Calculated properties

In3AlN3P [P3m1], lead substituting for indium (next to 4 N), 1 in 12
functional: PET-OMat-S (machine-learned potential)
substitutional energy: 1.97 eV

Ge2Si [C2221], Al substituting for Ge (site 2 of 3), 1 in 32
functional: r²SCAN
a-axis length: 8.303 angstrom
unit-cell edge length b: 8.315 angstrom
lattice parameter c: 6.944 angstrom
⟨d⟩ from the doped site to its 4 NNs: 2.473 angstrom
ΔV/V (per-atom volumes): 0.156 %

Mg2CdHgTe4 [Amm2], neutral Li interstitial, 32-atom cell, from the pure elements
functional: HSE
remark: doubtful: it includes the strain energy of another functional's geometry
E_f: -0.01 eV

(10-10) Mg3NiIn3Ge2 surface [P-62m], 18.8 Å film
functional: HSE
remark: doubtful: it includes the strain energy of another functional's geometry
surface energy γ: 0.61 J/m2

(10-10) SrZnO2 surface [P3121], 16.3 Å film
functional: r2SCAN+D3(BJ)
E_vac − E_VBM: 4.41 eV

Ir2NiCu2Al3 [Cmm2], neutral Ir-on-Cu antisite, 32-atom cell, from the pure elements
functional: r²SCAN
E_f: -0.08 eV

SnGeSe2Te2 [P1]
functional: PET-MAD-S 1.6 (machine-learned potential)
E_f: -0.23 eV per atom

YPt3P [I4mm]
functional: r²SCAN
E_f: -1.11 eV per atom